{"compound": "tungsten tetraboride", "space_group": "Immm", "system": "ε_biax = +0.75% in the (001) plane", "method": "LDA (VWN)", "DOS near E_F (about ±0.2 eV) [states/eV per atom]": 0.084}